According to r²SCAN, I substituting for Se (I_Se) (next to 1 Hf and 2 Ti) in a sheet of HfTi2VSe8 (sublattice concentration 1/16) has a DOS within ~0.4 eV of E_F of 0.268 states/eV per atom, a DOS spin polarization near E_F of 68.97 %, a total spin magnetic moment of the cell of 3.384 μB and a maximum local spin moment of 1.632 μB.
At the vdW-DF-C09 level, Au substituting for Ni (Au_Ni) (next to 12 Ni) in rhombohedral Fe2Ni5 (space group R-3m) (20% Au doping) shows a DOS within ~0.4 eV of E_F of 1.143 states/eV per atom, a DOS spin polarization near E_F of -52.38 %, a total spin magnetic moment of the cell of 7.66 μB and a maximum local spin moment of 2.627 μB.
At the r2SCAN+D3(BJ) level, TaMo4S10 (space group Cm) shows a DOS within ~0.4 eV of E_F of 0.220 states/eV per atom.
According to LDA, a neutral Cu antisite on the Rh site (Cu_Rh) (4-fold site) in tetragonal Sc2Rh5CuB2 (space group P4/mbm) (40-atom simulation cell) has a DOS within ~0.4 eV of E_F of 0.478 states/eV per atom.
According to r2SCAN+D3(BJ)-ATM, Pd8SnAs2 (space group P-1) has a DOS within ~0.4 eV of E_F of 0.375 states/eV per atom.
At the PBEsol level, a neutral interstitial O atom (O_i) in tetragonal IrRh8 (space group I4/mmm) (27-atom simulation cell) shows a DOS within ~0.4 eV of E_F of 1.234 states/eV per atom.
According to optPBE-vdW, tetragonal SrMnNiGe2 (space group I-4m2) has a DOS within ~0.4 eV of E_F of 0.644 states/eV per atom, a DOS spin polarization near E_F of 9.17 % and a maximum local spin moment of 2.996 μB.
According to LDA, Hf3AuN (space group R-3m) has a DOS within ~0.4 eV of E_F of 0.555 states/eV per atom.
According to r2SCAN+rVV10, Si substituting for Ge in Mn2PtGe (space group P4/mmm) (1 in 8) has a DOS within ~0.4 eV of E_F of 0.529 states/eV per atom, a DOS spin polarization near E_F of -0.20 %, a total spin magnetic moment of the cell of 62.94 μB and a maximum local spin moment of 3.987 μB.
According to r2SCAN+rVV10, Nb substituting for vanadium (Nb_V) in tetragonal VW2Si6 (space group I4/mmm) (sublattice concentration 1/4) has a DOS within ~0.4 eV of E_F of 0.230 states/eV per atom.
According to r2SCAN+rVV10, a neutral Mn antisite on the Nb site (Mn_Nb) (next to 12 Mn, 3 Nb and 1 W) in trigonal Nb3WMn8 (space group P3m1) (36-atom simulation cell) (remark: doubtful) has a DOS within ~0.4 eV of E_F of 1.006 states/eV per atom, a DOS spin polarization near E_F of -1.02 %, a total spin magnetic moment of the cell of 18.93 μB and a maximum local spin moment of 3.457 μB.
According to PBEsol, S substituting for B (S_B) in AlB2-type titanium diboride (space group P6/mmm) (sublattice concentration 1/16) has a DOS within ~0.4 eV of E_F of 0.264 states/eV per atom.